First-principles data

| compound | space group | method | result |
|---|---|---|---|
| TlBa₂Ca₃Cu₄O₁₁ | No. 25 | r2SCAN | shortest Cu–O bond length 1.91 Å; shortest Tl–O bond length 2.11 Å; shortest Ca–O bond length 2.38 Å; shortest Ba–O bond length 2.67 Å |
| K₂MgSi₄O₁₀ | No. 2 | r2SCAN shifted to the HSE06 gap | direct absorption edge (α = 1 μm⁻¹) 6.68 eV; calculated blueshift of the absorption onset from the bandgap 0.52 eV; direct absorption edge (α = 10 μm⁻¹) 8.36 eV; absorption coefficient at 589 nm from direct transitions 0.00 per μm; photovoltaic efficiency limit of a 0.5 μm film from direct optical transitions 0.0 % |
| Cr₃BO₆ | No. 62 | r2SCAN+U | B/G 1.78; speed of sound (longitudinal) 8.99 km/s; transverse sound velocity 5.10 km/s; mean acoustic wave velocity 5.67 km/s; T_D 805 K; κ_ph,min 2.4 W/mK |
| LaHfF₇ | No. 4 | r2SCAN | calculated bandgap 7.37 eV |
| Pd₂Pt₂Cu | No. 166 | r2SCAN | R(450 nm) 61 %; R(550 nm) 70 %; R(633 nm) 73 %; R(650 nm) 73 % |
| ordered CaSn₀.₅Ge₀.₅ | No. 11 | r2SCAN | atomic volume 27.5 Å3/atom |
| Y₂NiAuC | No. 123 | r2SCAN | Bader partial charge averaged over Y sites 1.76 e; Bader partial charge averaged over Ni sites -0.19 e; Bader partial charge averaged over Au sites -1.69 e; Bader partial charge averaged over C sites -1.65 e |
| Sc12Co5Al | Immm | r2SCAN | calculated bandgap 0.00 eV |
| Ti₃TaC₄ | No. 221 | r2SCAN | plasma energy 5.21 eV; √⟨v_F²⟩ 7.15 ×10⁵ m/s; ρλ 13.2 ×10⁻¹⁶ Ω m² |
| CaAg₂PdF₆ | No. 12 | r2SCAN | conduction-band density-of-states effective mass 20 m_0; effective density of states for electrons at T = 300 K 2.2e+21 per cm³; energy separation to the next conduction band 0.67 eV; effective mass of a hole (m*_h) 7.3 m_0; valence band DOS mass 14 m_0; hole effective density of states (Nv) at 300 K 1.3e+21 per cm³ |
| Y3PdZn3Ge2 | P-62m | r2SCAN | atomic volume 19.6 Å3/atom |
| Ir₃Te₂Se₄ | No. 12 | r2SCAN | selenium 4p occupation number per atom 4.3; centroid of the occupied Se 4p PDOS (E_F = 0) -3.82 eV |